{"compound": "rhombohedral YOF", "system": "C interstitial", "method": "r2SCAN", "remark": "the spin is unsure; a lower state may be missing; this charge state isn't settled", "local moment on the C atom (charge +1, in its PAW sphere) [μB]": 0.35, "local moment on the C atom (charge -1, in its PAW sphere) [μB]": 0.29}